Simulation summary

At the r²SCAN+rVV10//rev-vdW-DF2 level, an adlayer of dmbd on Ru(10-15) (1.69 nm² cell, dmbd: 2,3-dimethylbutadiene) (remark: not checked against measurements) shows an average binding energy per adsorbate at 0.6 per nm², with negative meaning bound of -3.58 eV, an average binding energy per adsorbate at 1.2 per nm², with negative meaning bound of -3.47 eV, an average binding energy per adsorbate at 1.8 per nm², with negative meaning bound of -3.35 eV, an average binding energy per adsorbate at 2.4 per nm², with negative meaning bound of -3.15 eV and an average binding energy per adsorbate at 3.0 per nm², with negative meaning bound of -2.50 eV.
According to r²SCAN+rVV10//rev-vdW-DF2, NO-covered Mo(321) (lateral cell area: 1.11 nm²) has an average binding energy per adsorbate at 5.4 per nm², with negative meaning bound of -3.86 eV, an average binding energy per adsorbate at 9.0 per nm², with negative meaning bound of -3.63 eV, an average binding energy per adsorbate at 10.8 per nm², with negative meaning bound of -3.61 eV and an average binding energy per adsorbate at 16.2 per nm², with negative meaning bound of -2.71 eV.